Computed values

Crystal & Symmetry & Functional & Distance to the next valence band [eV] \\
\hline
tetragonal Tl₄OsO₅ & I4, No. 79 & r2SCAN+rVV10 & 1.64 \\
monoclinic Rb₄AgAuBi₂ & C2/m, No. 12 & r2SCAN+rVV10 & 0.08 \\